Simulation summary

At the HSE06 ΔSCF on r²SCAN geometries level, Sr on Hf's site next to Ti on Hf's site in HfZrO4 (Pc) (polar orthorhombic phase, Hf and Zr in alternate (001) planes, charge -2, atom: Ti with 7 O at 1.79 to 2.57 Å, part of the defect) (remark: such values missed their lab check, which had only other elements) shows a Ti 2p binding energy minus that of titanium substituting for hafnium in charge state 0 of -0.57 eV. According to PBEsol ΔSCF on r²SCAN geometries, the Hf–Ti complex (Hf_Zr–Ti_Zr) in monoclinic ZrO2 (P21/c) (charge 0, atom: Ti with 7 O at 1.88 to 2.34 Å, part of the defect) (remark: such values missed their lab check, which had only other elements) has a Ti 2p binding energy minus that of titanium substituting for zirconium in charge state 0 of 0.00 eV. At the r²SCAN ΔSCF level, C on O's site next to Ti on In's site in bixbyite In2O3 (Ia-3) (charge +1, on the In site with 6 O at 2.13 to 2.23 Å, atom: Ti with 1 C at 1.94 Å and 5 O at 2.00 to 2.10 Å, part of the defect) (remark: such values missed their lab check, which had only other elements; less sure, as charge may have moved towards the hole) shows a Ti 2p binding energy minus that of titanium substituting for indium in charge state +1 of -1.66 eV and a Ti 2p XPS shift due to final-state effects (referenced to titanium substituting for indium in the +1 charge state) of -0.19 eV. At the LAK ΔSCF on r²SCAN geometries level, a Ti atom (bonded to 5 N at 1.96 to 2.16 Å and 1 O at 2.16 Å; bonded to the added O; 2.2 Å into the electrode from the electrode's other outer plane) at O on N's site (4.3 Å into the electrode from the electrode's outer plane) in a stack of monoclinic ZrO2(010) between TiN(001) electrodes with 5.5 more O per nm² (remark: atoms' shifts narrowly missed their lab check; one small model of the interface) shows a Ti 2p core-level shift relative to the same atom in the defect-free structure of 0.11 eV. At the r²SCAN ΔSCF level, the Sc–Ti complex (Sc_Hf–Ti_Hf) in monoclinic HfO2 (charge -1, atom: Ti with 7 O at 1.83 to 2.34 Å, part of the defect) (remark: such values missed their lab check, which had only other elements) shows a Ti 2p binding energy minus that of titanium substituting for hafnium in charge state 0 of -0.30 eV, an initial-state contribution to the Ti 2p core-level shift relative to substitutional Ti on the Hf site in charge state 0 of -0.36 eV and a Ti 2p XPS shift due to final-state effects (referenced to titanium substituting for hafnium in the 0 charge state) of 0.06 eV. According to r²SCAN ΔSCF, the In–Ti complex (In_Ga–Ti_Ga) in β-Ga2O3 (charge +1, on the Ga site with 6 O at 1.94 to 2.07 Å, atom: Ti with 6 O at 1.87 to 2.09 Å, part of the defect) (remark: such values missed their lab check, which had only other elements) has a Ti 2p binding energy minus that of titanium substituting for gallium in charge state +1 of -0.03 eV, an initial-state contribution to the Ti 2p core-level shift relative to substitutional Ti on the Ga site in charge state +1 of -0.04 eV and a Ti 2p XPS shift due to final-state effects (referenced to titanium substituting for gallium in the +1 charge state) of 0.01 eV.